Within r2SCAN, O3PaTl [Pm-3m] is found to have a net spin moment of 0.00 μB/atom.